* interstitial O at the metastable form of the coincidence interface of tetragonal MoSi2(110) with O-terminated α-quartz SiO2(0001), areal solute density 1/1.59 nm⁻², commensurate 9:7 surface cells, θ = 19°, ε(SiO2) = 4.4%, 4%: DFT-r2SCAN (remark: this method missed its lab check; an idealized interface, with no sites tried inside the SiO2; the partner has distorted; the clean interface may be only metastable; the host has moments that may be an artifact; the conductor would break within itself first; the fracture surfaces are metastable; the bare oxygen-rich face may have a lower form) change in Griffith work of interfacial separation per solute atom (Rice-Wang, negative if embrittling), solute on the MoSi2 fracture surface 0.94 eV, solute-induced change in the work of separation per unit area, with the solute left on the MoSi2 fracture surface 0.09 J/m²
* Al at the Σ11 (113)[1-10] symmetric tilt grain boundary in fcc Cu, one solute atom per 0.85 nm²: DFT-r2SCAN (remark: only its sign was checked against measurements) Rice-Wang change in cleavage work per impurity atom (negative when embrittling), impurity left in place on cleavage 0.02 eV, Δ(2γ_int), solute left at its as-cleaved site 0.00 J/m²
* interstitial N at the coincidence interface of B20 CoSi(001) with Ta-terminated WC-type TaN(0001), areal solute density 1/1.54 nm⁻², commensurate 8:21 surface cells, θ = 0°, ε(TaN) = -0.5%, -1.5%: DFT-PBEsol (remark: the same calculation in r2SCAN missed its lab check; an idealized interface, with no sites tried inside the TaN; the interface was relaxed in a higher electronic state; the conductor would break within itself first) change in Griffith work of interfacial separation per solute atom (Rice-Wang, negative if embrittling), solute on the TaN fracture surface -1.61 eV
* interstitial C at the coincidence interface of C54 TiSi2(001) with Si-terminated 3C-SiC(111), solute density one per 0.59 nm², 3:7 coincidence cell, 10.7° rotation, SiC strained by 1.6% and 1%, cell setting with a shortest and c longest: DFT-r2SCAN (remark: this method missed its lab check; an idealized interface, with no sites tried inside the SiC) change in Griffith work of interfacial separation per solute atom (Rice-Wang, negative if embrittling), solute on the TiSi2 fracture surface -0.11 eV, solute-induced change in the work of separation per unit area, with the solute left on the TiSi2 fracture surface -0.03 J/m²
* interfacial Zn in the coincidence cell of Cu(111) on Ta-terminated trigonal Ta2N(0001), areal solute density 1/0.72 nm⁻², commensurate 13:9 surface cells, θ = 13.9°, ε(Ta2N) = -1.2%, -1.2%: DFT-PBEsol (remark: the same calculation in r2SCAN missed its lab check; an idealized interface, with no sites tried inside the Ta2N; the conductor would break within itself first) change in Griffith work of interfacial separation per solute atom (Rice-Wang, negative if embrittling), solute on the Ta2N fracture surface 0.02 eV
* interstitial H at the coincidence interface of C54 TiSi2(001) with bcc Ta(110), one impurity atom per 1.18 nm², supercell of 6:15 surface unit cells, 10.7° in-plane rotation, 1.6% and 0.2% strain applied to tantalum, indexed with a < b < c: DFT-r2SCAN (remark: this method missed its lab check; an idealized interface, with no sites tried inside the Ta; the conductor would break within itself first) solute-induced change in the work of separation per solute atom in the Rice-Wang model, solute on the Ta side after fracture (negative = embrittling) -0.67 eV, change in work of separation per unit area (solute on the Ta fracture surface) -0.09 J/m²
* W at the Σ5 (210)[001] symmetric tilt grain boundary in bcc Mo, one solute atom per 0.89 nm²: DFT-PBEsol (remark: only its sign in r2SCAN was checked against measurements) Δ(2γ_int) per solute atom in the Rice-Wang model, solute at its most stable site on either fracture surface (negative = embrittling) 0.01 eV
* Si at the Ir(111)/TiN(111) coincidence interface with Ti-terminated TiN, areal solute density 1/1.02 nm⁻², commensurate 16:13 surface cells, θ = 13.9°, ε(TiN) = 0.8%, 0.8%: DFT-r2SCAN (remark: this method missed its lab check; an idealized interface, with no sites tried inside the TiN; the conductor would break within itself first) change in Griffith work of interfacial separation per solute atom (Rice-Wang, negative if embrittling), solute on the TiN fracture surface 0.13 eV, solute-induced change in the work of separation per unit area, with the solute left on the TiN fracture surface 0.02 J/m²
* palladium at the coincidence-lattice interface between the (111) face of Cu and the (0001) face of Ru, area per solute 0.72 nm², surface cell ratio 13:12, relative rotation 16.1°, residual Ru strain -2.7% / -2.7%: DFT-r2SCAN (remark: this method missed its lab check; an idealized interface, with no sites tried inside the Ru; the conductor would break within itself first) solute-induced change in the work of separation per solute atom in the Rice-Wang model, solute on the Cu side after fracture (negative = embrittling) -0.22 eV, change in work of separation per unit area (solute on the Cu fracture surface) -0.05 J/m²
* Th at the coincidence interface of Ir(111) with bcc Ta(110), area per solute 0.77 nm², surface cell ratio 6:5, relative rotation 19.5°, residual Ta strain 0.8% / -1.3%: DFT-r2SCAN (remark: this method missed its lab check; an idealized interface, with no sites tried inside the Ta; the conductor would break within itself first) solute-induced change in the work of separation per solute atom in the Rice-Wang model, solute on the Ir side after fracture (negative = embrittling) -3.74 eV, change in work of separation per unit area (solute on the Ir fracture surface) -0.78 J/m²
* Cu solute at the Σ7(21-30)[0001] STGB in hcp Ru, solute concentration at the boundary of 1 atom/0.61 nm²: RPBE (remark: only its sign in r2SCAN was checked against measurements; the host has moments that may be an artifact) Rice-Wang change in cleavage work per impurity atom (negative when embrittling), impurity left in place on cleavage -0.72 eV
* P on the Si site at the coincidence interface between tetragonal WSi2(110) and Ti-terminated TiN(111), areal solute density 1/0.71 nm⁻², commensurate 4:9 surface cells, θ = 0.2°, ε(TiN) = 1.2%, 0.4%: DFT-PBEsol (remark: the same calculation in r2SCAN missed its lab check; an idealized interface, with no sites tried inside the TiN; the conductor would break within itself first) change in Griffith work of interfacial separation per solute atom (Rice-Wang, negative if embrittling), solute on the WSi2 fracture surface 0.13 eV
* Cl at the coincidence-site interface formed by Cu(111) and wurtzite-type AlN(000-1) with N termination, areal solute density 1/0.72 nm⁻², commensurate 13:9 surface cells, θ = 13.9°, ε(AlN) = -2.2%, -2.2%: DFT-PBEsol (remark: the same calculation in r2SCAN missed its lab check; an idealized interface, with no sites tried inside the AlN; the fracture surfaces are metastable; the conductor would break within itself first; includes a transfer of charge that parted faces wouldn't have) change in Griffith work of interfacial separation per solute atom (Rice-Wang, negative if embrittling), solute on the AlN fracture surface -1.76 eV
* S substituting for Al at the metastable form of the coincidence interface of Al3Sc(111) with N-terminated wurtzite AlN(000-1), areal solute density 1/1.16 nm⁻², commensurate 4:13 surface cells, θ = 13.9°, ε(AlN) = 3.2%, 3.2%: DFT-PBEsol (remark: the same calculation in r2SCAN missed its lab check; an idealized interface, with no sites tried inside the AlN; the clean interface may be only metastable; the fracture surfaces are metastable; the conductor would break within itself first) change in Griffith work of interfacial separation per solute atom (Rice-Wang, negative if embrittling), solute on the Al3Sc fracture surface -1.02 eV
* Mo-site W at the symmetric tilt grain boundary with (112) boundary plane and [1-10] tilt axis in C11b MoSi2, solute concentration at the boundary of 1 atom/0.82 nm²: RPBE (remark: not checked against measurements) Rice-Wang change in cleavage work per impurity atom (negative when embrittling), impurity left in place on cleavage 0.09 eV
* P impurity at the Σ9 (114)[1-10] symmetric tilt grain boundary in face-centered cubic Ir, solute concentration at the boundary of 1 atom/1.25 nm²: DFT-r2SCAN (remark: only its sign was checked against measurements; the parted cell's thin grains changed as it relaxed) Δ(2γ_int) per solute atom in the Rice-Wang model, solute at its most stable site on either fracture surface (negative = embrittling) -1.74 eV, work of separation with solute minus that without, per area (solute at the most stable site of either fracture surface) -0.22 J/m²